PBEsol at r2SCAN's lattice gives a pair made of a Ga-on-As antisite and As-site C in zinc-blende GaAs (F-43m, no. 216) (defect charge +1, Cs point symmetry) (remark: the structure may be metastable in r2SCAN; the ground state's spin is unsure) a mean distance from C to 4 Ga neighbours (for the defect's C, 64-site cell, one k-point) of 2.028 Å.